DFT results

Ti<sub>2</sub>Pd<sub>3</sub>In [No. 164] by AM05 => density of states within about 0.4 eV of the Fermi level 0.966 states/eV per atom
MgY<sub>2</sub>F<sub>8</sub> (110) [No. 12], 11.0 Å thick film by rVV10 => ionization energy 8.10 eV
Cs3KLi2Sb2 [Pm] by HSE => formation energy -0.53 eV per atom
KAg<sub>2</sub>SbSe<sub>4</sub> [No. 121], V<sub>K</sub> (q = 0), 32-atom supercell, elemental reference states by GGA-PBEsol => formation energy 2.98 eV
HfZrMnSi<sub>2</sub> [No. 12] by GGA-PBEsol => bulk modulus 171 GPa
MgC<sub>2</sub> [No. 136], Mo<sub>Mg</sub>, substituted fraction x = 1/16 by r2SCAN+rVV10 => substitution energy 2.19 eV
Y<sub>2</sub>Te<sub>3</sub> (001) [No. 70], 12.9 Å thick film by vdW-DF3-opt2 => electron affinity 4.13 eV
Ni<sub>7</sub>Cu<sub>3</sub> (100) [No. 12], 12.3 Å thick film by HSE (remark: doubtful: it includes the strain energy of another functional's geometry) => surface energy 0.99 J/m²
hexagonal Ir₃Ca₅O₁₂ [P6̄2m, #189], bismuth dopant on an iridium site, 1 of 6 replaced by HSE => substitution energy -0.67 eV
Ti<sub>3</sub>Se<sub>2</sub> [No. 139], Te<sub>Se</sub>, substituted fraction x = 1/10 by r2SCAN+D3(BJ) => substitution energy 1.19 eV
MgIn<sub>2</sub>P<sub>2</sub> (10-10) [No. 194], 13.6 Å thick film by DFT-LDA => density of states within about 0.2 eV of the Fermi level 0.422 states/eV per atom
tetragonal spinel CuRh<sub>2</sub>O<sub>4</sub>, Cl<sub>O</sub>, substituted fraction x = 1/16 by r²SCAN => substitution energy 1.21 eV
Ti<sub>3</sub>Cu<sub>4</sub>Al<sub>2</sub> [No. 164], Cd<sub>Al</sub>, substituted fraction x = 1/8 by r²SCAN => substitution energy 1.09 eV
Y<sub>3</sub>PdZn<sub>3</sub>Si<sub>2</sub> [No. 157], V<sub>Zn</sub> (q = 0), supercell size: 27 atoms by r²SCAN => density of states within about 0.4 eV of the Fermi level 0.396 states/eV per atom
Ru4RhPt3 [P4mm], (110) surface, 9.5 Å film by HISS => work function 5.32 eV
MnIr<sub>2</sub>Ni<sub>6</sub> (001) [No. 2], 5.4 Å thick film by r²SCAN (remark: not the ground state) => density of states within about 0.2 eV of the Fermi level 0.820 states/eV per atom, spin polarisation near the Fermi level -28.55 %, largest spin moment on one atom 3.505 μB
EuCu2Si2 [I4/mmm] by OFR2 => calculated band gap 0.00 eV
PdCuSn4 [Fmmm] by HSE => density of states within about 0.4 eV of the Fermi level 0.348 states/eV per atom
In<sub>2</sub>TeS [No. 160], 2D sheet, 1 layer thick by HSE06+D3 => mean distance to the nearest neighbour 2.685 Å, height between the outermost atoms 5.288 Å, lattice constant a 4.103 Å
MgInAl [No. 107], In<sub>Mg</sub> (q = 0), supercell size: 27 atoms by r²SCAN => mean outward shift of the defect site's first shell of neighbours 0.048 Å, largest shift of a host atom 0.337 Å
Mg<sub>6</sub>LaCu<sub>2</sub> [No. 123], Mn<sub>Cu</sub>, dopant: Mn, 12.5% by r²SCAN => net spin moment of the cell 3.509 μB, largest spin moment on one atom 4.038 μB
Cs<sub>2</sub>MgFeC<sub>6</sub>N<sub>6</sub> [No. 225], Al<sub>C</sub>, substituted fraction x = 1/12 by r²SCAN => net spin moment of the cell 1 μB, largest spin moment on one atom 0.597 μB
RuAl<sub>2</sub> [No. 139], Pt<sub>Al</sub>, substituted fraction x = 1/18 by r²SCAN => lattice constant a 3.078 Å, lattice constant c 8.769 Å, mean distance from the doped site to its 14 nearest neighbours 2.831 Å, change in volume per atom 1.035 %
BaVAs<sub>2</sub>O<sub>8</sub> (100) [No. 12], 4.1 Å thick film by HSE => largest spin moment on one atom 0.579 μB
SrAu<sub>2</sub>Ga<sub>2</sub>Sn [No. 164] by r2SCAN+SOC (remark: doubtful: it includes the strain energy of another functional's geometry) => formation energy -0.43 eV per atom
Pd<sub>5</sub>CuIn<sub>4</sub> (110) [No. 123], 4.5 Å thick film by SOGGA (remark: doubtful: it includes the strain energy of another functional's geometry) => surface energy 1.19 J/m²
InGeS<sub>3</sub> [No. 162], 2D sheet, 2 ML by HISS => calculated band gap 2.84 eV
Ca<sub>3</sub>Ga<sub>2</sub>Ge<sub>4</sub> [No. 12], As<sub>Ge</sub> (next to 1 Ga and 2 Ge), substituted fraction x = 1/12 by GGA-PBEsol => substitution energy -0.12 eV
Fe<sub>6</sub>Co<sub>3</sub>Pt<sub>4</sub>Ni<sub>3</sub> [No. 65] by SOGGA11 => density of states within about 0.4 eV of the Fermi level 1.004 states/eV per atom, spin polarisation near the Fermi level -40.77 %, largest spin moment on one atom 2.789 μB
CsScS<sub>2</sub> (11-20) [No. 194], 9.6 Å thick film by GGA-PBEsol => ionization energy 3.96 eV
BaSrGe<sub>2</sub> [No. 26] by r2SCAN+rVV10 => density of states within about 0.4 eV of the Fermi level 0.369 states/eV per atom
Au<sub>5</sub>Ag<sub>4</sub> (100) [No. 139], 8.6 Å thick film by GGA-PBEsol => surface energy 1.29 J/m²